monoclinic MnCo₂Bi₃S₆ [C2/m, monoclinic]; HISS (remark: doubtful); alloy formation enthalpy from the R3̄m parent compounds MnBiS₂ and CoBiS₂: 22.40 meV atom⁻¹